DFT results

Calculations on a (3 1 0)-oriented surface of diphosphoryl tetrafluoride (P2O3F4) (space group Cmcm, #63) with r2SCAN+rVV10 (remark: perhaps lowered by a distortion) yield a surface energy of 0.05 J/m2.